Simulation summary

| Formula | Space group | Case | Theory | Result | observed |
|---|---|---|---|---|---|
| Ag4CdSn | F-43m | - | r2SCAN | G-modulus 22 GPa; Young's modulus (Y) 61 GPa | - |
| Ca9FeO10 | C2/m | - | HSE06 | largest local moment 3.51 Bohr magnetons; saturation magnetisation μ_0M_s 0.17 T; magnetic energy difference ΔE = E_other − EFM (lowest-energy other order) 0.0 meV per magnetic atom | - |
| La3 O6 V1 | Cmc21, #36 | - | r2SCAN+U | computed band gap 1.38 eV | - |
| nitrogen(III) fluoride (NF3) | F23, #196 | - | r2SCAN+rVV10 | V/N 22.0 Å3/atom | - |
| Os1 S1 Si1 | Pmn21, #31 | - | r2SCAN+rVV10 | V/N 15.2 Å3/atom | - |
| O5 Sb2 Si1(100) | C2/c, #15 | - | r2SCAN+rVV10 | VBM depth below vacuum 7.34 eV | - |
| Cd1 Cu2 S4 Si1 | Pmc21, #26 | - | HSE06 | computed direct gap Eg^dir 2.32 eV; ρ_calc 4.22 g/cm3; energy above the convex hull of competing phases -29 meV atom⁻¹ | Cd1 Cu2 S4 Si1 (orthorhombic, Pmn21): band gap = 2.45 eV, density = 4.27 g/cm³ (X-ray density) |
| Be3 P2 Se2 Si1 | P-4m2, #115 | - | r2SCAN | V/N 16.9 Å3/atom | - |
| Bi1 Ca1 Nb1 O6 Ti1 | R3, #146 | - | r2SCAN | principal plasma energy ratio ħω_p,mid/ħω_p,max 0.94; flat-surface solar absorptance 67 %; visible light transmission (VLT) at 10 nm film thickness 71 %; −ε′/ε″ (633 nm) 0.00; reflectance (633 nm) 19 %; difference in %R between polarizations (λ = 633 nm) 20 points | - |
| Ba2SiAs4 | I-42d | temperature: 300, bands: hse06, carriers: electrons, doping: 19 | phonons at Γ and the response to a field (r2SCAN) | low-frequency dielectric constant used as input to AMSET 18.1; effective PO phonon energy ħω_PO 15 meV | - |
| ordered PtSe0.25S0.75(110) | P2, #3 | - | r2SCAN | γ_surf 1.04 J/m2 | - |
| Ca2 Ga2 O5 | Ima2, #46 | gap: G0W0 | r2SCAN with the gap of G0W0@r2SCAN, with independent particles | index of refraction of the film at 193 nm 2.12; film extinction coefficient at 193 nm 0.20 | - |
| TlSbSe2 | Fd-3m | - | r2SCAN+rVV10 | bulk elastic modulus 48 GPa | - |
| SbNOF8 | P1 | no spin | r2SCAN+rVV10 | computed direct gap Eg^dir 2.61 eV | - |
| K4 Mn1 O14 V4 Zn1 | P-4, #81 | - | r2SCAN+U, from the elastic constants | polycrystalline longitudinal sound velocity 4.72 km s⁻¹; polycrystalline transverse sound velocity 2.49 km s⁻¹; θD from the elastic constants Cij 320 K | - |
| Ag10 Hf3 Pd5 Rh2 | P4/mmm, #123 | - | r2SCAN | bulk resistivity at room temperature 21.1 uOhm cm | - |
| 3R-niobium disulphide | R3m, #160 | - | rev-vdW-DF2 | V/N 19.3 Å3/atom | - |
| BaBeI4 | Pnma | - | HSE06 | computed direct gap Eg^dir 4.60 eV; computed SOC-corrected band gap 4.35 eV | - |
| Ca1 Sn4 Te5 | P4/nmm, #129 | - | Boltzmann equation in r2SCAN+rVV10 | lattice thermal conductivity anisotropy ratio κ_max/κ_min at 300 K (BTE, r2SCAN) 2.28; minimum over directions of the lattice thermal conductivity κl at 300 K from r2SCAN Boltzmann transport 0.91 W/mK; mean relative phonon linewidth at 300 K (BTE, r2SCAN) 4.96 %; average κL at 300 K (BTE, r2SCAN) 1.68 W/mK | - |
| C1 Mo2 Tc2 | R-3m, #166 | - | r2SCAN | enthalpy of formation 0.05 eV atom⁻¹ | - |
| Fe4 Sb12 Th1 | Im-3, #204 | temperature: 300 | Boltzmann equation in r2SCAN | mean relative phonon linewidth at 300 K (BTE, r2SCAN) 1.10 % | - |
| KGaAl2SnP4 | P3m1 | - | r2SCAN+rVV10 | κL along a at 300 K (BTE, r2SCAN) 13.40 W/mK; lattice contribution to the thermal conductivity along b at 300 K (Boltzmann transport, r2SCAN meta-GGA) 13.40 W/mK; lattice thermal conductivity κL in the c direction at 300 K from the phonon BTE with the r2SCAN functional 2.11 W/mK; thermal-conductivity-weighted median phonon mean free path at 300 K from r2SCAN BTE calculations 40.4 nm; κL (avg., isotopically pure, 300 K, r2SCAN-BTE) 10.02 W/mK; τ_4ph⁻¹/τ_tot⁻¹ for heat-carrying modes (r2SCAN-BTE, T = 300 K) 9.0 % | - |
| Mg2 Os4 Si5 | Ibam, #72 | - | r2SCAN | net spin moment 0.00 μB/atom | - |
| Cl1 F7 H16 N8 Zn8 | P1, #1 | - | r2SCAN | total (electronic + ionic) dielectric constant 5.8 | - |